{"compound": "BaSr2GaO4F", "space_group": "I4/mcm", "system": "Cd substituting for Ga, 1 in 4", "method": "HSE", "computed largest spacing between adjacent energy levels near the Fermi level [eV]": 4.334, "computed energy gap between occupied and unoccupied states [eV]": 0.706, "total magnetization of the cell [μB]": 1, "largest local spin magnetic moment μ_spin [μB]": 0.206}
{"compound": "GeAsF₅", "space_group": "P1", "method": "r2SCAN+rVV10", "remark": "doubtful: two programs disagree under rev-vdW-DF2", "directionally averaged hole effective mass (harmonic mean) [mₑ]": 2.539}
{"compound": "EuTiO₃Cl", "system": "slab model of the (100) surface, approximately 9 Å thick, with Se on the outermost O sites", "method": "HSE", "largest local spin magnetic moment μ_spin [μB]": 6.091}
{"compound": "CaGeO3 wollastonite", "space_group": "P-1", "system": "Cd substituting for Ge (site 2 of 3), 1 in 6", "method": "HSE", "substitution energy E_sub [eV]": 6.94}
{"compound": "palmierite-type Ba₃Nb₂O₈", "space_group": "R-3m", "system": "Hf replacing Nb (Hf_Nb), 1-in-4 replacement", "method": "GGA-PBEsol", "total magnetization of the cell [μB]": 1, "largest local spin magnetic moment μ_spin [μB]": 0.206}
{"compound": "Cu2ZnGeTe4", "space_group": "I-4", "method": "HSE", "computed energy gap between occupied and unoccupied states [eV]": 0.552}
{"compound": "SnGe₂(100) surface", "space_group": "I-4m2", "system": "H-terminated 8.4 Å slab", "method": "HSE12+SOC", "remark": "doubtful: this k-mesh is coarse for a metal", "electron affinity [eV]": 3.51}
{"compound": "TeO₂", "space_group": "P2₁2₁2₁", "system": "Mn replacing Te (Mn_Te), 1-in-8 replacement", "method": "HSE", "computed largest spacing between adjacent energy levels near the Fermi level [eV]": 2.599, "computed energy gap between occupied and unoccupied states [eV]": 2.599, "total magnetization of the cell [μB]": 3, "largest local spin magnetic moment μ_spin [μB]": 2.833, "experimental value": "undoped TeO2 (amorphous): optical gap = 3.79 eV (UV optical absorption)"}
{"compound": "Y₂ZrP₃(100) surface", "space_group": "I4/mmm", "system": "7.7 Å slab", "method": "r2SCAN+SOC", "workfunction [eV]": 3.62}
{"compound": "La₃Ti₂N₆", "space_group": "I4/mmm", "method": "SevenNet-0 (machine-learned potential)", "formation enthalpy [eV atom⁻¹]": -1.49}
{"compound": "In₂SnO₅(001) surface", "space_group": "Cmcm", "system": "5.2 Å slab", "method": "MACE-MPA-0+D3(BJ) (machine-learned potential)", "surface energy σ [J/m^2]": 1.49}
{"compound": "FeCoGa", "space_group": "I4mm", "system": "neutral Ga-on-Co antisite defect (Ga_Co), 27-atom simulation cell", "method": "HSE12s", "average DOS within approximately ±0.4 eV of the Fermi level [states/eV per atom]": 0.214, "spin polarisation of the electronic states near the Fermi level [%]": -19.64, "total magnetization of the cell [μB]": 41.59, "largest local spin magnetic moment μ_spin [μB]": 3.248}
{"compound": "HfCuZn", "space_group": "P-6m2", "method": "MACE-MPA-0 (machine-learned potential)", "formation enthalpy [eV atom⁻¹]": -0.19}
{"compound": "In₅P₄As", "space_group": "C2/m", "method": "DFT-LDA", "average DOS within approximately ±0.4 eV of the Fermi level [states/eV per atom]": 0.494}
{"compound": "CuP₂BiSe₆", "space_group": "R-3", "system": "2D slab, number of layers: 2", "method": "rev-vdW-DF2", "cleavage energy [J/m^2]": 0.31}
{"compound": "MoGeO₄", "space_group": "I4₁md", "system": "neutral Ge monovacancy (V_Ge), 24-atom simulation cell", "method": "r2SCAN+rVV10", "average DOS within approximately ±0.4 eV of the Fermi level [states/eV per atom]": 0.129, "spin polarisation of the electronic states near the Fermi level [%]": 79.72, "total magnetization of the cell [μB]": 4, "largest local spin magnetic moment μ_spin [μB]": 1.158}